DFT results

With r2SCAN+rVV10, we obtain for polar orthorhombic HfO2 (space group 29) with cation-site Mg at 3.12% and compensating O vacancies on 1.56% of the O sublattice (epitaxially strained to the (001) plane of the polar phase at +3% biaxial strain, in its own lowest-energy orientation, single Hf31MgO63 SQS) a mean Bader net atomic charge on magnesium of 1.77 e, a mean Bader net atomic charge on hafnium of 2.73 e and a mean Bader net atomic charge on oxygen of -1.37 e.
With r2SCAN+rVV10, we obtain for polar orthorhombic Hf0.5Zr0.5O2 (space group 29) with cation-site Mg at 3.12% and compensating O vacancies on 1.56% of the O sublattice ((111) film, in-plane biaxial strain -3%, a single quasi-random Zr16Hf15MgO63 configuration) a mean Bader net atomic charge on magnesium of 1.77 e, a mean Bader net atomic charge on hafnium of 2.72 e, a mean Bader net atomic charge on zirconium of 2.68 e and a mean Bader net atomic charge on oxygen of -1.36 e.
Calculations on ZrO2:Mg (3.12 cat%) in the monoclinic P21/c phase with compensating V_O on 1.56% of sites (epitaxially strained to the (001) plane of the polar phase at +3% biaxial strain, in its own lowest-energy orientation, single Zr31MgO63 SQS) with r2SCAN+rVV10 yield a mean Bader net atomic charge on magnesium of 1.77 e, a mean Bader net atomic charge on zirconium of 2.68 e and a mean Bader net atomic charge on oxygen of -1.35 e.